Calculated properties

compound  case  functional  remark  result
amorphous SiO₂ film surface with an areal OH density of 4.1/nm²  HfCl4 adsorbed on a full inhibitor layer of butyltrihydroxysilane (bound by Si(nBu)(OH)3 + H* → SiC4H11O2* + H2O; 2.8 per nm²), less one molecule per cell,, in-plane cell area 1.45 nm²  transition-state theory on optB88-vdW//r²SCAN+rVV10  not checked against measurements; one patch of a glass that a learned potential made; the slab has a lower form; with estimated vibrations  Arrhenius activation energy Ea,des for desorption of the intact molecule, T = 250 °C 1.74 eV; log10 of the molecular desorption rate constant in s⁻¹ at 150 °C -2.3; log10 of the molecular desorption rate constant in s⁻¹ at 250 °C 1.7; log10 of the molecular desorption rate constant in s⁻¹ at 350 °C 4.4
pristine Mo(110)  MoCl5 adsorbed on a full inhibitor layer of bis(dimethylamino)dimethylsilane (bound by SiMe2(NMe2)2 → SiC6H17N2* + ½ H2; 2.0 per nm²), in-plane cell area 1.54 nm²  transition-state theory on r²SCAN+rVV10  not checked against measurements; the adsorbed precursor is ionized, so this holds only at about one per cell; with estimated vibrations  Arrhenius activation energy Ea,des for desorption of the intact molecule, T = 400 °C 2.64 eV; log10 of the desorption prefactor of the molecularly adsorbed species in s⁻¹ at 400 °C 16.8; log10 of the molecular desorption rate constant in s⁻¹ at 250 °C -8.6; log10 of the molecular desorption rate constant in s⁻¹ at 400 °C -2.9; log10 of the molecular desorption rate constant in s⁻¹ at 550 °C 0.7